crystal; symmetry; case; theory; remark; result
In3AlAs4; P-43m; Be on In's site, an ordered alloy, in the growth that favours it most, with chemical potentials relative to the elements of -0.11 eV for Be and -0.42 eV for In; r2SCAN+rVV10 with HSE06 band edges; not checked against measurements; "formation energy with Fermi level at valence band top (charge -1) 0.92 eV; formation energy with Fermi level in mid gap 0.41 eV"
ordered Mg₀.₇₅Cd₀.₂₅Te; P4̄3m; C_Cd, ordered alloy, at the chemical-potential limit that minimizes the defect formation energy, μ_C = 0 eV and μ_Cd = -0.94 eV referenced to the elements; r2SCAN+rVV10 with HSE06 band edges; not checked against measurements; "formation energy with Fermi level at valence band top (charge +2) 3.81 eV; formation energy with Fermi level at valence band top (charge +1) 4.24 eV; formation energy with Fermi level at valence band top (charge 0) 5.17 eV; formation energy with Fermi level at valence band top (charge -1) 7.40 eV; formation energy with Fermi level at valence band top (charge -2) 9.84 eV; formation energy with Fermi level in mid gap 5.17 eV"
alpha-AlF3; R-3c; interstitial Mn, in the growth that favours it most, with chemical potentials relative to the elements of 0 eV for Mn; r2SCAN with HSE06 band edges; "a lower state may be missing; not checked against measurements"; "formation energy with Fermi level at valence band top (charge +1) -2.18 eV; formation energy with Fermi level at valence band top (charge 0) 6.90 eV; formation energy with Fermi level at valence band top (charge -2) 25.99 eV"
cubic Y2O3; Ia-3; interstitial Co, in the growth that favours it most, with chemical potentials relative to the elements of 0 eV for Co; r2SCAN with HSE06 band edges; "a lower state may be missing; the defect may not keep this charge in a larger cell; not checked against measurements"; formation energy with Fermi level at valence band top (charge -3) 19.86 eV
ordered GeSe₀.₇₅S₀.₂₅; P1̄; Si_S, ordered alloy, at the chemical-potential limit that minimizes the defect formation energy, μ_Si = -1.06 eV and μ_S = -0.6 eV referenced to the elements; r2SCAN+rVV10 with HSE06 band edges; not checked against measurements; "formation energy with Fermi level at valence band top (charge +4) 3.01 eV; formation energy with Fermi level at valence band top (charge +2) 2.80 eV; formation energy with Fermi level at valence band top (charge +1) 3.10 eV; formation energy with Fermi level at valence band top (charge 0) 3.21 eV; formation energy with Fermi level at valence band top (charge -1) 3.81 eV; formation energy with Fermi level at valence band top (charge -2) 4.25 eV"
As2Se3; C2/m; Nb on As's site, on the 4i site with 6 Se neighbours at a mean 2.68 Å, in the growth that favours it most, with chemical potentials relative to the elements of -2.63 eV for Nb and -0.01 eV for As; r2SCAN+rVV10 with HSE06 band edges; not checked against measurements; "formation energy with Fermi level at valence band top (charge +2) -0.32 eV; formation energy with Fermi level at valence band top (charge +1) 0.32 eV; formation energy with Fermi level at valence band top (charge 0) 0.99 eV; formation energy with Fermi level at valence band top (charge -1) 1.79 eV; formation energy with Fermi level at valence band top (charge -2) 2.66 eV; formation energy with Fermi level at valence band top (charge -3) 3.72 eV"
gallium phosphide; -; Ba_Ga, μ_Ba − μ_Ba(elemental) = 0 eV, μ_Ga − μ_Ga(elemental) = 0 eV; r2SCAN with HSE06 band edges; "not converged with the cell's size; not checked against measurements"; "formation energy with Fermi level at valence band top (charge +1) 1.89 eV; formation energy with Fermi level at valence band top (charge 0) 2.33 eV; formation energy with Fermi level at valence band top (charge -1) 3.45 eV; formation energy with Fermi level in mid gap 2.32 eV"
ordered Hf₀.₅Zr₀.₅O₂; Cmmm; Sr_Hf, optimal growth conditions for doping, Sr at -5.72 eV and Hf at -9.21 eV on a chemical-potential scale where the pure elements are 0; r2SCAN with HSE06 band edges + a polaron self-interaction correction; "the host itself is unstable; the chemical potentials are unsure; not checked against measurements"; formation energy with Fermi level at valence band top (charge -1) 5.35 eV
rhombohedral BaTiO3; R3m; interstitial Zn, in the growth that favours it most, with chemical potentials relative to the elements of 0 eV for Zn; r2SCAN with HSE06 band edges; "a lower state may be missing; not checked against measurements"; "formation energy with Fermi level at valence band top (charge +2) -1.76 eV; formation energy with Fermi level at valence band top (charge +1) 1.78 eV; formation energy with Fermi level in mid gap 2.20 eV"
paratellurite (tellurium dioxide); -; Au replacing Te, in the growth that favours it most, with chemical potentials relative to the elements of 0 eV for Au and -0.97 eV for Te; r2SCAN with HSE06 band edges; not checked against measurements; "formation energy with Fermi level at valence band top (charge +1) 2.39 eV; formation energy with Fermi level at valence band top (charge 0) 3.55 eV; formation energy with Fermi level at valence band top (charge -1) 4.53 eV; formation energy with Fermi level at valence band top (charge -2) 6.84 eV; formation energy with Fermi level at valence band top (charge -3) 9.50 eV; formation energy with Fermi level at valence band top (charge -4) 13.40 eV"
B1 lead sulfide; -; Li_Pb, optimal growth conditions for doping, Li at -2.27 eV and Pb at -1.34 eV on a chemical-potential scale where the pure elements are 0; r2SCAN+rVV10 with HSE06 band edges + a hydrogenic model with r2SCAN's band mass; not checked against measurements; formation energy with Fermi level at valence band top (charge 0) 0.31 eV
zinc-blende CdTe; F-43m; Rh on Cd's site, in the growth that favours it most, with chemical potentials relative to the elements of -0.04 eV for Rh and -0.26 eV for Cd; r2SCAN+rVV10 with HSE06 band edges; not checked against measurements; "formation energy with Fermi level at valence band top (charge +2) 1.56 eV; formation energy with Fermi level at valence band top (charge +1) 1.58 eV; formation energy with Fermi level at valence band top (charge 0) 1.87 eV; formation energy with Fermi level at valence band top (charge -1) 3.17 eV; formation energy with Fermi level at valence band top (charge -2) 5.33 eV; formation energy with Fermi level in mid gap 1.87 eV"
ordered InAs₀.₂₅P₀.₇₅; P4̄3m; Kᵢ, ordered alloy, at the chemical-potential limit that minimizes the defect formation energy, μ_K = -0.99 eV referenced to the element; r2SCAN+rVV10 with HSE06 band edges + a hydrogenic model with r2SCAN's band mass; "a lower state may be missing; not checked against measurements"; formation energy with Fermi level at valence band top (charge 0) 2.61 eV
rhombohedral LaAlO3; R-3c; interstitial Fe, in the growth that favours it most, with chemical potentials relative to the elements of 0 eV for Fe; r2SCAN with HSE06 band edges; "a lower state may be missing; not checked against measurements"; "formation energy with Fermi level at valence band top (charge +3) -2.15 eV; formation energy with Fermi level at valence band top (charge +2) -0.41 eV; formation energy with Fermi level at valence band top (charge +1) 2.44 eV; formation energy with Fermi level at valence band top (charge 0) 5.96 eV; formation energy with Fermi level at valence band top (charge -2) 17.44 eV; formation energy with Fermi level in mid gap 4.91 eV"
rutile GeO2; P42/mnm; Ca on Ge's site, in the growth that favours it most, with chemical potentials relative to the elements of -6.25 eV for Ca and -3.25 eV for Ge; r2SCAN with HSE06 band edges; not checked against measurements; "formation energy with Fermi level at valence band top (charge -2) 8.47 eV; formation energy with Fermi level in mid gap 4.72 eV"
ordered Mg₀.₅Zn₀.₅O; Pmc2₁; Hᵢ, ordered alloy, at the chemical-potential limit that minimizes the defect formation energy, μ_H = -0.71 eV referenced to the element; r2SCAN with HSE06 band edges; "a lower state may be missing; not checked against measurements"; "formation energy with Fermi level at valence band top (charge +1) -1.37 eV; formation energy with Fermi level at valence band top (charge -1) 6.01 eV; formation energy with Fermi level in mid gap 0.56 eV"
ordered Mg₀.₂₅Zn₀.₇₅Se; P4̄3m; Ti_Mg, ordered alloy, at the chemical-potential limit that minimizes the defect formation energy, μ_Ti = -0.95 eV and μ_Mg = -1.26 eV referenced to the elements; r2SCAN with HSE06 band edges; not checked against measurements; "formation energy with Fermi level at valence band top (charge +2) -1.58 eV; formation energy with Fermi level at valence band top (charge +1) -0.71 eV; formation energy with Fermi level at valence band top (charge 0) 0.96 eV; formation energy with Fermi level in mid gap 0.61 eV"
B-Ta2O5; C2/c; Pt on Ta's site, in the growth that favours it most, with chemical potentials relative to the elements of 0 eV for Pt and -8.07 eV for Ta; r2SCAN with HSE06 band edges; "an unsure finite-size correction; not checked against measurements"; formation energy with Fermi level at valence band top (charge -5) 19.82 eV
ZrO2; Pca21; Re on Zr's site, with the pure elements as reservoirs; HSE06; "an unsure finite-size correction; a hybrid suits this metal reservoir poorly; not checked against measurements"; formation energy with Fermi level at valence band top (charge -5) 31.01 eV
rhombohedral Bi2Te3; R-3m; interstitial Ti, in the growth that favours it most, with chemical potentials relative to the elements of -1.61 eV for Ti; r2SCAN+rVV10 with HSE06 band edges; "a lower state may be missing; not checked against measurements"; "formation energy with Fermi level at valence band top (charge +4) -0.24 eV; formation energy with Fermi level at valence band top (charge +3) -0.15 eV; formation energy with Fermi level at valence band top (charge +2) 0.20 eV; formation energy with Fermi level in mid gap 1.05 eV"
GaAl7N8; Cm; Na on Al's site, an ordered alloy, on the 2a site with 4 N neighbours at a mean 1.90 Å, with the pure elements as reservoirs; HSE06; not checked against measurements; "formation energy with Fermi level at valence band top (charge +1) 7.06 eV; formation energy with Fermi level at valence band top (charge 0) 7.88 eV"
ordered In₀.₂₅Al₀.₇₅As; P4̄3m; P_Al, ordered alloy, at the chemical-potential limit that minimizes the defect formation energy, μ_P = -0.24 eV and μ_Al = -1.25 eV referenced to the elements; r2SCAN with HSE06 band edges; not checked against measurements; "formation energy with Fermi level at valence band top (charge +2) 0.36 eV; formation energy with Fermi level at valence band top (charge +1) 1.09 eV; formation energy with Fermi level at valence band top (charge 0) 2.21 eV; formation energy with Fermi level at valence band top (charge -1) 3.94 eV; formation energy with Fermi level at valence band top (charge -2) 6.08 eV; formation energy with Fermi level in mid gap 2.17 eV"
Al₇BN₈; Cm; Niᵢ, ordered alloy, at the chemical-potential limit that minimizes the defect formation energy, μ_Ni = 0 eV referenced to the element; r2SCAN with HSE06 band edges; "a lower state may be missing; an unsure finite-size correction; not checked against measurements"; "formation energy with Fermi level at valence band top (charge +4) -0.68 eV; formation energy with Fermi level at valence band top (charge +3) -0.41 eV"
monoclinic HfO2; P21/c; As on O's site, on the 4e site with 3 Hf + 1 O neighbours at a mean 2.19 Å, with the pure elements as reservoirs; HSE06; not checked against measurements; formation energy with Fermi level at valence band top (charge +3) 0.23 eV
zircon (ZrSiO₄); -; Cr_Si, Δμ_i = 0 for all elements, relative to the elemental phases; HSE06; "a hybrid suits this metal reservoir poorly; not checked against measurements"; formation energy with Fermi level at valence band top (charge -2) 12.92 eV
stibnite antimony trisulfide; Pnma; Ruᵢ, Δμ_i = 0 for all elements, relative to the elemental phases; HSE06; "a lower state may be missing; an unsure finite-size correction; a hybrid suits this metal reservoir poorly; not checked against measurements"; formation energy with Fermi level at valence band top (charge +6) -2.50 eV
bixbyite dysprosium oxide; -; B_O, μ_B − μ_B(elemental) = 0 eV, μ_O − μ_O(elemental) = 0 eV; r2SCAN with HSE06 band edges; "the guest's 4f shell is frozen; not checked against measurements"; formation energy with Fermi level at valence band top (charge +2) 0.95 eV
ordered Ga₀.₅Al₀.₅Sb; P4̄m2; S_Sb, ordered alloy, at the chemical-potential limit that minimizes the defect formation energy, μ_S = -2.06 eV and μ_Sb = -0.41 eV referenced to the elements; r2SCAN+rVV10 with HSE06 band edges; not checked against measurements; "formation energy with Fermi level at valence band top (charge +1) 0.65 eV; formation energy with Fermi level at valence band top (charge -1) 2.94 eV; formation energy with Fermi level in mid gap 1.19 eV"
zinc-blende InSb; F-43m; interstitial K, in the growth that favours it most, with chemical potentials relative to the elements of -1.1 eV for K; r2SCAN+rVV10 with HSE06 band edges; "an unsure finite-size correction; a lower state may be missing; not checked against measurements"; "formation energy with Fermi level at valence band top (charge +1) 0.75 eV; formation energy with Fermi level in mid gap 0.93 eV"
ordered ZnSe₀.₂₅S₀.₇₅; P4̄3m; Cᵢ, atomically ordered alloy, each species in equilibrium with its pure elemental phase; HSE06; "a lower state may be missing; not checked against measurements"; formation energy with Fermi level at valence band top (charge -1) 7.65 eV
rhombohedral Sb2Te3; R-3m; Pd on Sb's site, in the growth that favours it most, with chemical potentials relative to the elements of -0.87 eV for Pd and -0.2 eV for Sb; r2SCAN+rVV10 with HSE06 band edges; "an unsure finite-size correction; a lower state may be missing; not checked against measurements"; "formation energy with Fermi level at valence band top (charge -2) 1.29 eV; formation energy with Fermi level at valence band top (charge -3) 1.54 eV"
ordered Mg₀.₁₂₅Zn₀.₈₇₅Se; F4̄3m; Te_Se, ordered alloy, 16e site, 4 Zn neighbours at a mean 2.47 Å, most favourable growth conditions, Δμ_Te = 0 eV and Δμ_Se = -0.56 eV relative to the elements; r2SCAN with HSE06 band edges; not checked against measurements; "formation energy with Fermi level at valence band top (charge 0) 0.11 eV; formation energy with Fermi level in mid gap 0.11 eV"